Crystal & Space group & System & Method & Remark & Result \\
\hline
m-HfO2 & - & Sr–S complex (Sr_Hf–S_O), charge -1, spin 1/2, on the O site with 3 Hf at a mean 2.08 Å, about C1 symmetry, nucleus: O with 4 Hf at 2.14 to 2.29 Å, 2.91 Å from the atom with the most spin & HSE06 & this charge is never the stable one & smallest-magnitude principal value of the ¹⁷O hyperfine tensor -4.06 MHz; ¹⁷O A-tensor eigenvalue of intermediate magnitude -4.21 MHz; ¹⁷O principal hyperfine coupling constant (largest in magnitude) -10.6 MHz; core correction A1c to the ¹⁷O Fermi-contact hyperfine coupling 1.55 MHz \\
interstitial H near the Si(001)/Si2N2O interface & - & 5.6 Å within the Si at interface 1, 2 Si bonding partners in the +1 state and 1 Si in the -1 state, EF = VBM(Si), H2 molecule as reference & HISS & one site in one model; its depth differs with its charge; not checked against measurements & formation energy (q = -1) 2.78 eV \\
bare, unpassivated (110) NiAl & - & C atom (bonded to 2 C and O) of intact adsorbed phenol, areal coverage of 1.08 per square nanometer & r²SCAN ΔSCF on r²SCAN+rVV10 geometries & its lab check passed, but had no case like this & EB(C 1s) (EF = 0, calibrated to one experimental line) 286.37 eV \\
unpassivated Si(111) surface in the 2×2 adatom–rest-atom structure & - & surface Si atom (bonded to 3 Si, and to S of the adsorbate; 0.2 Å above the adsorbate-free surface's top heavy atom) beside reacted EtSH (split into C2H5S (on Si) and H (on Si)), areal coverage of 0.65 per square nanometer & r²SCAN on r²SCAN+rVV10 geometries & the real surface's full reconstruction is left out; other products may be lower & ground-state q_Bader(Si) 0.73 e; Q_Bader of Si (final state, incl. core-hole charge) -0.38 e \\
ZrO2 & Pca21 & polar orthorhombic structure, axes b < c < a, in tension along [001], other stresses relaxed & r2SCAN & - & E_strain at tensile strain ε = 1% 1.2 meV per atom; E_strain at tensile strain ε = 2.5% 7.3 meV per atom; E_strain at tensile strain ε = 5% 28.5 meV per atom; E_strain at tensile strain ε = 6.2% 43.6 meV per atom; E_strain at tensile strain ε = 7.5% 61.0 meV per atom; E_strain at tensile strain ε = 7.9% 66.8 meV per atom \\
reaction Ru(CH3C(O)CHC(CH2)O)(acac)* → Ru(acac)* + CH3C(O)CHC(CH2)O* on Al/Ru-terminated RuAl(110) & - & acac: acetylacetonate & harmonic transition-state theory on optB88-vdW//rev-vdW-DF2 & the same calculation in rev-vdW-DF2 missed its lab check on barriers; DFT didn't follow the whole path & log10 of the rate constant of the forward reaction in s⁻¹ at 200 °C 1.2; log10 of the rate constant of the forward reaction in s⁻¹ at 300 °C 3.5; log10 of the rate constant of the forward reaction in s⁻¹ at 400 °C 5.1; lg(k_rev/s⁻¹) at 300 °C, site-normalised, unit coverages -1.4 \\
Si–O bond-breaking reaction in the etching of SiO2 by aqueous OH⁻ with N(CH3)4⁺, modeled by the Si(OSiH3)3-OSiH3 cluster & - & microsolvated by 3 additional H2O, c(preassociated etchant) = 1 mol/L, associative path & PBE0-D3(BJ)/SMD//B3LYP-D4 & this method missed its lab check & relative Gibbs energy of the pre-reactive complex (25 °C, separated reactants as zero) 30.1 kJ mol⁻¹; Gibbs free energy of the first transition state (Si-O bond formation) relative to the separated reactants at 25 °C 56.1 kJ mol⁻¹; Gibbs free energy change for forming the intermediate adduct from the separated reactants at 25 °C 6.0 kJ mol⁻¹; ΔG(isolated reactants → transition state 2) for cleavage of the Si–O bond at 25 °C 32.7 kJ mol⁻¹; relative Gibbs energy of the post-reaction complex (25 °C, separated reactants as zero) -20.6 kJ mol⁻¹ \\
TiN(100) with each replaced N exchanged for 2 O, 11.2 per nm², starting from the bare surface & - & recoil ejection of O from the surface, outward normal impulse on the oxygen atom, bound to the surface via 2 titanium neighbors and recessed 0.08 Å from the highest atom, recoil energy 11.31 eV, one trajectory in a 0.71 nm² cell at 0 K & r²SCAN molecular dynamics & - & height gained by the oxygen atom after 4.71 fs 0.54 Å; height gained by the oxygen atom after 9.97 fs 1.07 Å; height gained by the oxygen atom after 15.22 fs 1.51 Å; height gained by the oxygen atom after 22.88 fs 2.03 Å; height gained by the oxygen atom after 31.93 fs 2.54 Å; height gained by the oxygen atom after 42.42 fs 3.02 Å \\
protolytic elimination of H2 from GeH4 + CH3SH to form GeH3SCH3 in the gas phase & - & - & transition-state theory with Eckart tunneling on PBE0-D3(BJ)//ωB97X-D3(BJ) & the same calculation in ωB97M-V missed its lab check on rates & base-10 logarithm of the limiting high-pressure rate constant k∞ in cm³ molecule⁻¹ s⁻¹ at 100 °C -38.9; base-10 logarithm of the limiting high-pressure rate constant k∞ in cm³ molecule⁻¹ s⁻¹ at 200 °C -33.7; base-10 logarithm of the limiting high-pressure rate constant k∞ in cm³ molecule⁻¹ s⁻¹ at 300 °C -30.0; base-10 logarithm of the limiting high-pressure rate constant k∞ in cm³ molecule⁻¹ s⁻¹ at 400 °C -27.4 \\
an O vacancy with added H near the interface of GeO2 on Ge(001) & - & 0.4 Å into the amorphous GeO2 from interface 1 & HSE06 & one site in one model; not checked against measurements & H binding energy (positive if bound) relative to interstitial H 5.0 Å into amorphous GeO2, Fermi level at the VBM of Ge 0.38 eV \\
polar orthorhombic (Pca21) Hf0.5Zr0.5O2 with Se on 1.56% of the anion sites & - & stress-free, one quasi-random Hf16Zr16O63Se cell, single domain, axis 1 the long one and 3 along the polarization as counted from fluorite & PBEsol & not checked against measurements & C44 81 GPa; C55 85 GPa; C66 115 GPa \\
layered hexagonal GaN alloyed with Zn and Hf (16.7% and 16.7% of the cation sublattice, respectively), flat layers imposed & - & epitaxially strained to the (0001) plane of the wurtzite phase at -2% biaxial strain, single Ga32Zn8Hf8N48 SQS & HSE06 on r²SCAN+rVV10 geometries & this method missed its lab check & calculated energy band gap (counting any defect levels) 2.54 eV \\
aqueous HF + H3O⁺ attack on the Si-H bond of the SiGe model cluster SiH2(GeH3)-H & - & 1 M pre-complexed etchant, +3 explicit H2O, direct reaction, no adduct formed & ωB97M-V/SMD//B3LYP-D4 & this method missed its lab check & electronic energy of the entrance-channel complex relative to the separated-reactant asymptote -18.5 kJ mol⁻¹; ΔEel of the TS relative to the separated reactants, concerted Si-F formation, Si-H breaking and 3 H transfers 45.0 kJ mol⁻¹; electronic energy ΔE of the product complex referenced to the free reactants -79.9 kJ mol⁻¹ \\
low-cristobalite SiO2(101) (single-silanol coverage: 4.9 nm⁻²) & - & band of the rock of CH3 bonded to C (mixed with the rock of CH2 bonded to C and N; the 4th highest in wavenumber of 7 such; 3 modes per cell) at the reacting site after the step O-H* + Hf(NEt2)4 → O-Hf(NEt2)3* + HNEt2, 1.6 nm² per periodic cell & r²SCAN+rVV10 & the product may have lower forms & relative weight of the specified vibration in the band 44 % \\
V_Si near the a-SiO2/a-InGaZnO4 interface & - & at a depth of 1.8 Å in amorphous SiO2 from interface 1 & r2SCAN & one site in one model; shallow levels aren't counted; includes a wider rearrangement of the stack & preferred charge state for a Fermi level at the valence band top of amorphous InGaZnO4 2 e; equilibrium charge state at EF = EC in a-InGaZnO4 -4 e \\
D022 Al3Ti(112) / 7 atomic planes of N-terminated rock-salt TiN(111) / D022 Al3Ti(112) junction & - & films in order from the bottom, supercell of 3/10/3 surface cells, strained ≤ 2.9% to match, close-packed rows of each film at 28° then 28° to those of the film below, no misorientation between the two leads & PBEsol + Landauer transport & the same calculation in r2SCAN missed its lab check on sharp joins of pure metals; an idealized interface; a lower structure may exist & specific resistance (resistance × area) 6.32 fΩ m²; 1 − T̄ (T̄ = mean electron transmission probability) 76.5 %; G/A (Landauer) 0.1210 ×10¹⁵ S/m² \\